When MnZnF$_{6}$ [#148] is calculated with r2SCAN, the density is 4.16 g/cm³, the energy above competing phases is -77 meV/atom and the cohesive energy is 3.90 eV/atom.
When Be$_{2}$ZnS$_{3}$ [#43] is calculated with HSE06, the calculated band gap is 4.08 eV.
When CuMgInTe3 [C2221] is calculated with HSE06, the magnetic moment is 0.00 μB per atom.
When Zn4TeS3 [R3m] is calculated with r2SCAN+rVV10, the lattice thermal conductivity along a at 300 K by the Boltzmann equation in r2SCAN is 12.77 W/(m K), the lattice thermal conductivity along b at 300 K by the Boltzmann equation in r2SCAN is 12.77 W/(m K), the lattice thermal conductivity along c at 300 K by the Boltzmann equation in r2SCAN is 8.93 W/(m K), the free path beyond which half of the heat is carried at 300 K by the Boltzmann equation in r2SCAN is 157.2 nm, the mean lattice thermal conductivity with one isotope of each element at 300 K by the Boltzmann equation in r2SCAN is 12.01 W/(m K) and the share of the heat-carrying phonons' scattering that is by four-phonon collisions at 300 K by the Boltzmann equation in r2SCAN is 15.0 %.
We ran r2SCAN on a (110) slab of cadmium polonide (CdPo) [#216] and found that its surface energy is 0.21 J/m².
When Na$_{6}$OTe$_{2}$ [#225] is calculated with DD-r2SCANH with spin-orbit coupling, the calculated band gap is 2.11 eV.
When bismuth sulfide (Bi$_{2}$S$_{3}$) [#166] is calculated with r2SCAN+D4, the density is 6.47 g/cm³ and the energy above competing phases is 32 meV/atom. In the lab, Bi2S3 (bismuthinite, Pnma) shows a density of 6.78 g/cm³ (natural mineral).
When zinc rhodium oxide spinel is calculated with r2SCAN+rVV10, the magnetic moment is 0.00 μB per atom.